Simulation summary

With r2SCAN, we obtain for interstitial silicon (Siᵢ) diffusion in hexagonal V₂AlC in P6₃/mmc, hexagonal a magnetic moment of Si at the transition state of 0.0 μB, a relaxation volume at the saddle point of 13.4 Å³, a shortest Si–Al separation in the transition-state geometry of 2.26 Å and a shortest Si–V separation in the transition-state geometry of 2.46 Å.

With r2SCAN, we obtain for Si migration by the interstitial mechanism in Ti2N in P42/mnm a magnetic moment of Si in the lowest-energy state of 0.0 μB, a ground-state relaxation volume of 19.1 Å³ and a closest Si-Ti contact in the lowest-energy structure of 2.27 Å.